Relaxed structures from a DFT study of Cr at the Σ5 (210)[001] symmetric tilt grain boundary in fcc Rh

They can include metastable forms and reference structures, such as a clean host or a free molecule. Learned potentials proposed many of the starting structures, and made any amorphous part.

A periodic cell (CrRh149), relaxed in r2SCAN with the first 25 atoms held:
150
Lattice="9.5015 -4.2492 0 0 8.4984 0 0 0 26.248" pbc="T T T"
Rh 6.651 -1.635 1.146
Rh 0.95 2.614 1.146
Rh 4.751 2.614 1.146
Rh 8.551 2.614 1.146
Rh 2.85 6.863 1.146
Rh 8.551 -3.368 1.787
Rh 2.85 0.881 1.787
Rh 6.651 0.881 1.787
Rh 0.95 5.13 1.787
Rh 4.751 5.13 1.787
Rh 8.551 -3.421 24.378
Rh 2.85 0.828 24.378
Rh 6.651 0.828 24.378
Rh 0.95 5.077 24.378
Rh 4.751 5.077 24.378
Rh 6.651 -1.704 25.025
Rh 0.95 2.545 25.025
Rh 4.751 2.545 25.025
Rh 8.551 2.545 25.025
Rh 2.85 6.794 25.025
Rh 0.95 0.021 26.214
Rh 4.751 0.021 26.214
Rh 8.551 0.021 26.214
Rh 2.85 4.27 26.214
Rh 6.651 4.27 26.214
Rh 4.751 -0.817 2.695
Rh 8.552 -0.817 2.697
Rh 2.85 3.432 2.696
Rh 6.652 3.433 2.695
Rh 0.95 7.681 2.696
Rh 6.651 -2.537 3.581
Rh 0.95 1.711 3.581
Rh 4.751 1.712 3.581
Rh 8.552 1.711 3.582
Rh 2.85 5.96 3.582
Rh 2.85 0.028 4.381
Rh 6.651 0.028 4.381
Rh 0.95 4.275 4.389
Rh 4.751 4.278 4.381
Rh 8.551 4.278 4.382
Rh 4.75 -1.675 5.251
Rh 8.55 -1.676 5.253
Rh 2.85 2.573 5.253
Rh 6.651 2.574 5.252
Rh 0.95 6.823 5.253
Rh 0.951 0.88 6.134
Rh 4.75 0.88 6.131
Rh 8.552 0.879 6.134
Rh 2.851 5.128 6.134
Rh 6.652 5.13 6.131
Rh 2.85 -0.808 6.919
Rh 6.65 -0.808 6.92
Rh 0.95 3.439 6.927
Rh 4.752 3.441 6.92
Rh 8.552 3.441 6.919
Rh 8.553 -2.506 7.808
Rh 2.85 1.743 7.808
Rh 6.653 1.744 7.801
Rh 0.951 5.994 7.804
Rh 4.75 5.993 7.801
Rh 0.95 0.045 8.678
Rh 4.748 0.041 8.669
Rh 8.553 0.039 8.678
Rh 2.85 4.288 8.678
Rh 6.654 4.291 8.669
Rh 6.653 -1.642 9.466
Rh 0.951 2.608 9.477
Rh 4.749 2.608 9.466
Rh 8.554 2.609 9.468
Rh 2.848 6.859 9.468
Rh 8.556 -3.367 10.371
Rh 2.846 0.883 10.371
Rh 6.65 0.881 10.352
Rh 0.95 5.126 10.363
Rh 4.752 5.131 10.352
Rh 4.752 -0.819 11.256
Rh 8.557 -0.824 11.279
Rh 2.846 3.425 11.278
Rh 6.65 3.43 11.255
Rh 0.95 7.679 11.271
Rh 6.647 -2.533 11.901
Rh 4.756 1.716 11.901
Rh 8.545 1.712 11.903
Rh 2.857 5.961 11.903
Rh 0.951 1.696 11.989
Rh 2.856 -0.009 13.103
Rh 6.646 -0.01 13.091
Rh 0.951 4.232 13.105
Rh 4.759 4.239 13.091
Rh 8.548 4.239 13.103
Rh 6.651 -2.6 14.267
Rh 4.75 1.649 14.266
Rh 8.548 1.648 14.272
Cr 0.95 1.664 14.27
Rh 2.853 5.897 14.272
Rh 4.753 -0.866 14.913
Rh 8.573 -0.887 14.879
Rh 2.83 3.362 14.879
Rh 6.65 3.383 14.914
Rh 0.951 7.651 14.883
Rh 8.578 -3.415 15.771
Rh 2.824 0.834 15.771
Rh 6.644 0.839 15.818
Rh 0.95 5.061 15.81
Rh 4.758 5.088 15.817
Rh 6.659 -1.703 16.693
Rh 0.95 2.538 16.662
Rh 4.743 2.547 16.693
Rh 8.554 2.554 16.694
Rh 2.848 6.803 16.694
Rh 0.951 -0.012 17.483
Rh 4.759 -0.021 17.506
Rh 8.551 -0.023 17.487
Rh 2.851 4.226 17.487
Rh 6.643 4.229 17.506
Rh 8.555 -2.566 18.356
Rh 2.847 1.684 18.356
Rh 6.652 1.687 18.367
Rh 0.95 5.934 18.361
Rh 4.75 5.936 18.367
Rh 2.849 -0.866 19.243
Rh 6.652 -0.87 19.241
Rh 0.95 3.382 19.249
Rh 4.749 3.379 19.242
Rh 8.553 3.383 19.243
Rh 0.95 0.823 20.027
Rh 4.751 0.818 20.033
Rh 8.551 0.819 20.027
Rh 2.852 5.068 20.028
Rh 6.651 5.068 20.033
Rh 4.751 -1.732 20.916
Rh 8.548 -1.733 20.912
Rh 2.854 2.516 20.912
Rh 6.652 2.517 20.917
Rh 0.95 6.767 20.914
Rh 2.85 -0.03 21.784
Rh 6.651 -0.031 21.786
Rh 0.95 4.217 21.781
Rh 4.75 4.218 21.785
Rh 8.551 4.219 21.784
Rh 6.651 -2.597 22.582
Rh 0.951 1.651 22.582
Rh 4.752 1.652 22.583
Rh 8.552 1.652 22.581
Rh 2.85 5.902 22.581
Rh 4.751 -0.871 23.473
Rh 8.552 -0.872 23.47
Rh 2.851 3.377 23.47
Rh 6.651 3.378 23.472
Rh 0.95 7.627 23.471

A periodic cell (CrRh149, net moment 0.1 μB), relaxed in r2SCAN with the first 25 atoms held:
150
Lattice="9.5015 -4.2492 0 0 8.4984 0 0 0 26.248" pbc="T T T"
Rh 6.651 -1.635 1.146
Rh 0.95 2.614 1.146
Rh 4.751 2.614 1.146
Rh 8.551 2.614 1.146
Rh 2.85 6.863 1.146
Rh 8.551 -3.368 1.787
Rh 2.85 0.881 1.787
Rh 6.651 0.881 1.787
Rh 0.95 5.13 1.787
Rh 4.751 5.13 1.787
Rh 8.551 -3.421 24.378
Rh 2.85 0.828 24.378
Rh 6.651 0.828 24.378
Rh 0.95 5.077 24.378
Rh 4.751 5.077 24.378
Rh 6.651 -1.704 25.025
Rh 0.95 2.545 25.025
Rh 4.751 2.545 25.025
Rh 8.551 2.545 25.025
Rh 2.85 6.794 25.025
Rh 0.95 0.021 26.214
Rh 4.751 0.021 26.214
Rh 8.551 0.021 26.214
Rh 2.85 4.27 26.214
Rh 6.651 4.27 26.214
Rh 4.751 -0.817 2.694
Rh 8.552 -0.818 2.697
Rh 2.851 3.431 2.697
Rh 6.651 3.432 2.695
Rh 0.95 7.681 2.696
Rh 6.65 -2.539 3.58
Rh 0.95 1.709 3.58
Rh 4.751 1.71 3.58
Rh 8.552 1.71 3.581
Rh 2.85 5.959 3.582
Rh 2.85 0.027 4.382
Rh 6.651 0.026 4.381
Rh 0.95 4.274 4.386
Rh 4.75 4.275 4.381
Rh 8.551 4.276 4.382
Rh 4.75 -1.678 5.25
Rh 8.547 -1.679 5.255
Rh 2.853 2.57 5.255
Rh 6.651 2.571 5.25
Rh 0.949 6.821 5.253
Rh 0.95 0.878 6.136
Rh 4.751 0.875 6.13
Rh 8.551 0.875 6.135
Rh 2.851 5.124 6.134
Rh 6.651 5.124 6.13
Rh 2.848 -0.812 6.921
Rh 6.652 -0.816 6.922
Rh 0.95 3.437 6.916
Rh 4.749 3.433 6.922
Rh 8.553 3.437 6.921
Rh 8.555 -2.514 7.81
Rh 2.848 1.735 7.81
Rh 6.653 1.739 7.798
Rh 0.951 5.986 7.805
Rh 4.75 5.988 7.798
Rh 0.95 0.038 8.683
Rh 4.759 0.03 8.658
Rh 8.551 0.028 8.677
Rh 2.851 4.277 8.677
Rh 6.643 4.279 8.658
Rh 6.659 -1.653 9.47
Rh 0.95 2.589 9.501
Rh 4.743 2.597 9.47
Rh 8.553 2.604 9.469
Rh 2.849 6.853 9.469
Rh 6.643 0.886 10.346
Rh 4.759 5.135 10.346
Rh 8.576 -3.369 10.395
Rh 2.825 0.88 10.395
Rh 0.95 5.108 10.356
Rh 6.649 3.426 11.25
Rh 4.753 -0.823 11.25
Rh 8.571 -0.843 11.283
Rh 2.831 3.406 11.282
Rh 0.95 7.691 11.278
Rh 6.651 -2.546 11.903
Cr 0.95 1.719 11.899
Rh 4.751 1.702 11.903
Rh 8.548 1.7 11.897
Rh 2.854 5.949 11.897
Rh 2.859 -0.015 13.075
Rh 6.646 -0.011 13.085
Rh 0.951 4.225 13.074
Rh 4.758 4.238 13.085
Rh 8.544 4.234 13.075
Rh 0.949 1.65 14.182
Rh 6.646 -2.59 14.269
Rh 4.754 1.66 14.269
Rh 8.545 1.656 14.266
Rh 2.856 5.905 14.266
Rh 4.753 -0.865 14.908
Rh 8.555 -0.87 14.888
Rh 2.848 3.38 14.888
Rh 6.65 3.384 14.908
Rh 0.951 7.636 14.89
Rh 8.556 -3.416 15.794
Rh 2.845 0.833 15.794
Rh 6.65 0.832 15.814
Rh 0.95 5.077 15.803
Rh 4.751 5.081 15.814
Rh 6.653 -1.694 16.698
Rh 0.949 2.554 16.687
Rh 4.748 2.555 16.698
Rh 8.554 2.557 16.696
Rh 2.847 6.806 16.696
Rh 0.95 -0.008 17.487
Rh 4.748 -0.012 17.496
Rh 8.552 -0.014 17.488
Rh 2.849 4.236 17.488
Rh 6.654 4.238 17.496
Rh 8.552 -2.56 18.359
Rh 2.849 1.69 18.359
Rh 6.652 1.69 18.366
Rh 0.95 5.94 18.363
Rh 4.75 5.939 18.366
Rh 2.85 -0.864 19.246
Rh 6.649 -0.864 19.245
Rh 0.95 3.382 19.238
Rh 4.752 3.385 19.244
Rh 8.552 3.385 19.246
Rh 0.95 0.822 20.029
Rh 4.75 0.823 20.032
Rh 8.551 0.821 20.029
Rh 2.851 5.07 20.029
Rh 6.652 5.072 20.032
Rh 4.751 -1.731 20.916
Rh 8.551 -1.731 20.914
Rh 2.851 2.518 20.914
Rh 6.651 2.518 20.916
Rh 0.95 6.768 20.915
Rh 2.85 -0.03 21.786
Rh 6.651 -0.03 21.786
Rh 0.95 4.217 21.779
Rh 4.751 4.22 21.786
Rh 8.552 4.22 21.785
Rh 6.651 -2.596 22.582
Rh 0.95 1.653 22.581
Rh 4.751 1.654 22.582
Rh 8.552 1.652 22.581
Rh 2.85 5.902 22.581
Rh 4.751 -0.871 23.472
Rh 8.552 -0.871 23.471
Rh 2.85 3.378 23.471
Rh 6.652 3.378 23.472
Rh 0.95 7.626 23.471

A periodic cell (CrRh149, net moment 0.3 μB), relaxed in r2SCAN with the first 25 atoms held:
150
Lattice="9.5015 -4.2492 0 0 8.4984 0 0 0 26.248" pbc="T T T"
Rh 6.651 -1.635 1.146
Rh 0.95 2.614 1.146
Rh 4.751 2.614 1.146
Rh 8.551 2.614 1.146
Rh 2.85 6.863 1.146
Rh 8.551 -3.368 1.787
Rh 2.85 0.881 1.787
Rh 6.651 0.881 1.787
Rh 0.95 5.13 1.787
Rh 4.751 5.13 1.787
Rh 8.551 -3.421 24.378
Rh 2.85 0.828 24.378
Rh 6.651 0.828 24.378
Rh 0.95 5.077 24.378
Rh 4.751 5.077 24.378
Rh 6.651 -1.704 25.025
Rh 0.95 2.545 25.025
Rh 4.751 2.545 25.025
Rh 8.551 2.545 25.025
Rh 2.85 6.794 25.025
Rh 0.95 0.021 26.214
Rh 4.751 0.021 26.214
Rh 8.551 0.021 26.214
Rh 2.85 4.27 26.214
Rh 6.651 4.27 26.214
Rh 4.751 -0.817 2.694
Rh 8.552 -0.817 2.694
Rh 2.851 3.432 2.694
Rh 6.651 3.432 2.695
Rh 0.95 7.681 2.694
Rh 6.651 -2.538 3.579
Rh 0.95 1.711 3.58
Rh 4.75 1.711 3.58
Rh 8.551 1.711 3.579
Rh 2.85 5.96 3.58
Rh 2.85 0.027 4.379
Rh 6.651 0.027 4.379
Rh 0.95 4.276 4.38
Rh 4.75 4.277 4.38
Rh 8.551 4.277 4.379
Rh 4.75 -1.677 5.25
Rh 8.551 -1.677 5.249
Rh 2.85 2.572 5.25
Rh 6.65 2.572 5.249
Rh 0.95 6.822 5.25
Rh 0.95 0.878 6.129
Rh 4.751 0.878 6.129
Rh 8.552 0.878 6.129
Rh 2.851 5.128 6.129
Rh 6.651 5.127 6.129
Rh 2.85 -0.81 6.916
Rh 6.651 -0.81 6.914
Rh 0.95 3.439 6.916
Rh 4.75 3.439 6.916
Rh 8.551 3.439 6.914
Rh 8.552 -2.508 7.799
Rh 2.851 1.741 7.8
Rh 6.652 1.741 7.799
Rh 0.95 5.991 7.799
Rh 4.752 5.991 7.799
Rh 0.95 0.039 8.669
Rh 4.751 0.039 8.669
Rh 8.55 0.039 8.669
Rh 2.85 4.288 8.668
Rh 6.652 4.288 8.669
Rh 6.653 -1.644 9.463
Rh 0.949 2.605 9.463
Rh 4.752 2.606 9.463
Rh 8.549 2.605 9.463
Rh 2.85 6.854 9.464
Rh 8.552 -3.371 10.357
Rh 2.85 0.876 10.354
Rh 6.649 0.878 10.357
Rh 0.948 5.128 10.354
Rh 4.752 5.128 10.354
Rh 4.751 -0.823 11.263
Rh 8.553 -0.822 11.262
Rh 2.85 3.423 11.257
Rh 6.649 3.427 11.262
Rh 0.949 7.676 11.263
Rh 6.649 -2.534 11.905
Rh 0.955 1.709 11.905
Rh 4.746 1.709 11.905
Rh 8.553 1.716 11.905
Rh 2.85 5.951 11.9
Rh 2.851 -0.019 13.096
Rh 6.649 -0.012 13.096
Rh 0.952 4.231 13.096
Rh 4.751 4.231 13.097
Rh 8.556 4.237 13.096
Rh 6.662 -2.621 14.273
Rh 0.975 1.63 14.284
Rh 4.724 1.631 14.284
Rh 8.539 1.629 14.273
Rh 2.85 5.91 14.269
Rh 4.742 -0.866 14.918
Rh 8.553 -0.882 14.914
Rh 2.85 3.368 14.913
Rh 6.65 3.368 14.915
Rh 0.96 7.633 14.918
Rh 8.563 -3.429 15.815
Cr 2.85 0.815 15.798
Rh 6.638 0.82 15.815
Rh 0.952 5.07 15.814
Rh 4.748 5.07 15.814
Rh 6.651 -1.705 16.701
Rh 0.964 2.535 16.697
Rh 4.735 2.535 16.697
Rh 8.551 2.545 16.701
Rh 2.85 6.815 16.691
Rh 0.964 -0.016 17.489
Rh 4.737 -0.017 17.489
Rh 8.544 -0.014 17.501
Rh 2.85 4.214 17.502
Rh 6.658 4.236 17.501
Rh 8.556 -2.568 18.367
Rh 2.85 1.675 18.351
Rh 6.646 1.681 18.367
Rh 0.952 5.931 18.365
Rh 4.748 5.931 18.365
Rh 2.85 -0.868 19.244
Rh 0.95 3.375 19.247
Rh 4.75 3.375 19.247
Rh 6.657 -0.876 19.254
Rh 8.545 3.373 19.254
Rh 0.951 0.816 20.031
Rh 4.75 0.816 20.031
Rh 8.551 0.816 20.036
Rh 2.85 5.064 20.031
Rh 6.651 5.066 20.036
Rh 4.751 -1.734 20.916
Rh 8.552 -1.736 20.916
Rh 2.85 2.517 20.928
Rh 6.65 2.513 20.916
Rh 0.951 6.764 20.916
Rh 2.85 -0.03 21.785
Rh 6.651 -0.033 21.789
Rh 0.949 4.217 21.787
Rh 4.751 4.217 21.787
Rh 8.551 4.216 21.789
Rh 6.651 -2.598 22.584
Rh 0.948 1.651 22.583
Rh 4.754 1.651 22.583
Rh 8.552 1.651 22.584
Rh 2.851 5.901 22.582
Rh 4.751 -0.872 23.473
Rh 8.552 -0.872 23.473
Rh 2.851 3.376 23.471
Rh 6.651 3.377 23.473
Rh 0.95 7.627 23.473

A periodic cell (CrRh149, net moment 0.3 μB), relaxed in r2SCAN with the first 25 atoms held:
150
Lattice="9.5015 -4.2492 0 0 8.4984 0 0 0 26.248" pbc="T T T"
Rh 6.651 -1.635 1.146
Rh 0.95 2.614 1.146
Rh 4.751 2.614 1.146
Rh 8.551 2.614 1.146
Rh 2.85 6.863 1.146
Rh 8.551 -3.368 1.787
Rh 2.85 0.881 1.787
Rh 6.651 0.881 1.787
Rh 0.95 5.13 1.787
Rh 4.751 5.13 1.787
Rh 8.551 -3.421 24.378
Rh 2.85 0.828 24.378
Rh 6.651 0.828 24.378
Rh 0.95 5.077 24.378
Rh 4.751 5.077 24.378
Rh 6.651 -1.704 25.025
Rh 0.95 2.545 25.025
Rh 4.751 2.545 25.025
Rh 8.551 2.545 25.025
Rh 2.85 6.794 25.025
Rh 0.95 0.021 26.214
Rh 4.751 0.021 26.214
Rh 8.551 0.021 26.214
Rh 2.85 4.27 26.214
Rh 6.651 4.27 26.214
Rh 4.751 -0.817 2.694
Rh 8.552 -0.818 2.694
Rh 2.851 3.431 2.695
Rh 6.651 3.431 2.694
Rh 0.95 7.681 2.695
Rh 6.65 -2.54 3.578
Rh 0.947 1.71 3.579
Rh 4.753 1.71 3.579
Rh 8.552 1.709 3.578
Rh 2.85 5.96 3.58
Rh 2.85 0.028 4.382
Rh 6.651 0.024 4.378
Rh 0.949 4.275 4.38
Rh 4.751 4.275 4.38
Rh 8.55 4.274 4.378
Rh 2.85 2.572 5.239
Rh 4.749 -1.679 5.252
Rh 8.551 -1.681 5.251
Rh 6.65 2.568 5.251
Rh 0.95 6.819 5.252
Rh 0.951 0.873 6.131
Rh 4.75 0.874 6.131
Rh 8.552 0.874 6.127
Rh 2.85 5.121 6.132
Rh 6.651 5.123 6.127
Rh 2.85 -0.812 6.92
Rh 6.657 -0.82 6.91
Rh 0.95 3.431 6.918
Rh 4.75 3.431 6.918
Rh 8.545 3.429 6.91
Rh 8.556 -2.515 7.799
Rh 2.851 1.729 7.814
Rh 6.647 1.735 7.799
Rh 0.953 5.985 7.802
Rh 4.749 5.985 7.802
Rh 0.964 0.037 8.677
Rh 4.737 0.036 8.677
Rh 8.544 0.039 8.665
Rh 2.85 4.268 8.664
Rh 6.658 4.288 8.665
Rh 6.651 -1.652 9.463
Rh 0.965 2.587 9.467
Rh 4.736 2.587 9.467
Rh 8.551 2.597 9.463
Rh 2.85 6.867 9.474
Rh 8.562 -3.382 10.351
Cr 2.85 0.868 10.369
Rh 6.639 0.868 10.35
Rh 0.952 5.119 10.352
Rh 4.748 5.119 10.351
Rh 4.742 -0.821 11.247
Rh 8.553 -0.837 11.25
Rh 2.85 3.413 11.25
Rh 6.649 3.413 11.249
Rh 0.958 7.678 11.247
Rh 6.664 -2.566 11.896
Rh 0.975 1.684 11.886
Rh 4.727 1.685 11.886
Rh 8.538 1.684 11.896
Rh 2.851 5.966 11.902
Rh 2.851 -0.013 13.08
Rh 6.65 -0.012 13.081
Rh 0.951 4.23 13.081
Rh 4.752 4.23 13.081
Rh 8.554 4.237 13.081
Rh 6.649 -2.59 14.266
Rh 0.953 1.655 14.266
Rh 4.746 1.654 14.266
Rh 8.552 1.659 14.266
Rh 2.849 5.895 14.269
Rh 4.752 -0.868 14.9
Rh 8.554 -0.868 14.903
Rh 2.851 3.378 14.909
Rh 6.649 3.381 14.903
Rh 0.95 7.63 14.9
Rh 8.552 -3.419 15.81
Rh 2.849 0.828 15.812
Rh 6.649 0.83 15.81
Rh 0.948 5.079 15.811
Rh 4.752 5.079 15.811
Rh 6.652 -1.696 16.701
Rh 0.948 2.553 16.702
Rh 4.751 2.553 16.702
Rh 8.549 2.553 16.701
Rh 2.85 6.802 16.699
Rh 0.95 -0.015 17.497
Rh 4.751 -0.014 17.496
Rh 8.551 -0.014 17.497
Rh 2.85 4.235 17.498
Rh 6.652 4.235 17.497
Rh 8.551 -2.561 18.368
Rh 2.85 1.688 18.367
Rh 6.651 1.688 18.367
Rh 0.949 5.937 18.367
Rh 4.751 5.937 18.367
Rh 2.85 -0.866 19.248
Rh 0.95 3.382 19.249
Rh 4.75 3.383 19.249
Rh 6.651 -0.867 19.25
Rh 8.551 3.383 19.25
Rh 0.95 0.82 20.034
Rh 4.751 0.82 20.033
Rh 8.552 0.82 20.034
Rh 2.85 5.07 20.034
Rh 6.651 5.07 20.034
Rh 4.751 -1.732 20.918
Rh 8.552 -1.732 20.918
Rh 2.85 2.517 20.918
Rh 6.651 2.517 20.918
Rh 0.95 6.766 20.918
Rh 2.85 -0.031 21.788
Rh 6.651 -0.031 21.788
Rh 0.95 4.219 21.788
Rh 4.75 4.219 21.788
Rh 8.551 4.219 21.788
Rh 6.651 -2.597 22.583
Rh 0.95 1.652 22.583
Rh 4.751 1.652 22.583
Rh 8.552 1.653 22.583
Rh 2.851 5.902 22.583
Rh 4.751 -0.872 23.473
Rh 8.552 -0.871 23.473
Rh 2.851 3.378 23.473
Rh 6.651 3.378 23.473
Rh 0.951 7.627 23.473

A periodic cell (CrRh149, net moment 0.1 μB), relaxed in r2SCAN with the first 25 atoms held:
150
Lattice="9.5015 -4.2492 0 0 8.4984 0 0 0 26.248" pbc="T T T"
Rh 6.651 -1.635 1.146
Rh 0.95 2.614 1.146
Rh 4.751 2.614 1.146
Rh 8.551 2.614 1.146
Rh 2.85 6.863 1.146
Rh 8.551 -3.368 1.787
Rh 2.85 0.881 1.787
Rh 6.651 0.881 1.787
Rh 0.95 5.13 1.787
Rh 4.751 5.13 1.787
Rh 8.551 -3.421 24.378
Rh 2.85 0.828 24.378
Rh 6.651 0.828 24.378
Rh 0.95 5.077 24.378
Rh 4.751 5.077 24.378
Rh 6.651 -1.704 25.025
Rh 0.95 2.545 25.025
Rh 4.751 2.545 25.025
Rh 8.551 2.545 25.025
Rh 2.85 6.794 25.025
Rh 0.95 0.021 26.214
Rh 4.751 0.021 26.214
Rh 8.551 0.021 26.214
Rh 2.85 4.27 26.214
Rh 6.651 4.27 26.214
Rh 4.751 -0.817 2.694
Rh 8.552 -0.817 2.694
Rh 2.85 3.433 2.694
Rh 6.651 3.433 2.694
Rh 0.95 7.682 2.694
Rh 6.651 -2.538 3.579
Rh 0.95 1.711 3.579
Rh 4.75 1.711 3.579
Rh 8.551 1.711 3.579
Rh 2.85 5.961 3.58
Rh 2.85 0.028 4.38
Rh 6.651 0.028 4.38
Rh 0.95 4.277 4.379
Rh 4.75 4.277 4.38
Rh 8.551 4.277 4.38
Rh 4.75 -1.676 5.249
Rh 8.551 -1.676 5.249
Rh 2.849 2.573 5.249
Rh 6.65 2.573 5.249
Rh 0.949 6.822 5.249
Rh 0.95 0.879 6.129
Rh 4.751 0.879 6.129
Rh 8.552 0.878 6.129
Rh 2.85 5.128 6.129
Rh 6.651 5.128 6.129
Rh 2.85 -0.81 6.915
Rh 6.651 -0.81 6.915
Rh 0.95 3.439 6.917
Rh 4.75 3.44 6.915
Rh 8.551 3.439 6.915
Rh 8.552 -2.507 7.799
Rh 2.85 1.743 7.798
Rh 6.652 1.743 7.799
Rh 0.95 5.992 7.799
Rh 4.751 5.992 7.799
Rh 0.95 0.039 8.669
Rh 4.751 0.04 8.666
Rh 8.552 0.04 8.669
Rh 2.849 4.289 8.669
Rh 6.651 4.289 8.667
Rh 6.652 -1.643 9.464
Rh 0.95 2.604 9.467
Rh 4.75 2.606 9.464
Rh 8.551 2.607 9.463
Rh 2.85 6.856 9.464
Rh 8.551 -3.368 10.354
Rh 2.85 0.881 10.354
Rh 6.651 0.88 10.352
Rh 0.949 5.132 10.357
Rh 4.75 5.129 10.352
Rh 4.749 -0.822 11.258
Rh 8.55 -0.82 11.261
Rh 2.852 3.43 11.261
Rh 6.652 3.428 11.258
Rh 0.95 7.681 11.264
Rh 6.651 -2.54 11.904
Rh 0.95 1.718 11.902
Rh 4.751 1.709 11.904
Rh 8.549 1.713 11.906
Rh 2.852 5.963 11.906
Rh 2.853 -0.007 13.095
Rh 6.643 -0.005 13.075
Rh 0.951 4.226 13.106
Rh 4.76 4.244 13.076
Rh 8.55 4.242 13.095
Rh 6.652 -2.605 14.274
Rh 0.95 1.646 14.288
Rh 4.748 1.644 14.275
Rh 8.552 1.643 14.275
Rh 2.849 5.892 14.275
Rh 4.76 -0.882 14.904
Rh 8.559 -0.877 14.924
Rh 2.844 3.372 14.924
Rh 6.643 3.367 14.903
Rh 0.951 7.638 14.908
Rh 8.563 -3.414 15.824
Rh 2.837 0.835 15.824
Rh 6.65 0.824 15.819
Rh 0.95 5.052 15.82
Rh 4.751 5.073 15.819
Rh 6.656 -1.704 16.704
Cr 0.95 2.549 16.704
Rh 4.745 2.545 16.704
Rh 8.553 2.546 16.703
Rh 2.849 6.795 16.703
Rh 0.95 -0.009 17.495
Rh 4.751 -0.019 17.501
Rh 8.564 -0.035 17.492
Rh 2.838 4.214 17.492
Rh 6.652 4.231 17.501
Rh 8.565 -2.565 18.356
Rh 2.836 1.685 18.356
Rh 6.643 1.693 18.375
Rh 0.95 5.915 18.37
Rh 4.759 5.942 18.375
Rh 2.849 -0.873 19.247
Rh 6.654 -0.876 19.248
Rh 0.95 3.37 19.223
Rh 4.747 3.374 19.248
Rh 8.553 3.376 19.247
Rh 0.95 0.819 20.029
Rh 4.758 0.81 20.044
Rh 8.55 0.81 20.031
Rh 2.852 5.06 20.031
Rh 6.644 5.06 20.045
Rh 4.75 -1.736 20.921
Rh 8.554 -1.737 20.914
Rh 2.849 2.513 20.914
Rh 6.652 2.513 20.921
Rh 0.95 6.761 20.916
Rh 2.85 -0.032 21.786
Rh 6.653 -0.035 21.785
Rh 0.95 4.219 21.796
Rh 4.749 4.214 21.785
Rh 8.552 4.217 21.786
Rh 6.652 -2.6 22.585
Rh 4.75 1.649 22.585
Rh 0.95 1.654 22.581
Rh 8.552 1.651 22.583
Rh 2.852 5.9 22.583
Rh 4.751 -0.872 23.475
Rh 8.55 -0.872 23.472
Rh 2.853 3.377 23.472
Rh 6.651 3.377 23.474
Rh 0.951 7.627 23.472
